Calculated properties

According to HSE06 hybrid DFT, Cd8Se7S [F-43m] has a computed bandgap of 1.52 eV.
At the PBEsol, on the structure from r2SCAN level, Ca3VO6 [Cmc21] shows an electronic dielectric constant calculated with PBEsol of 11.30.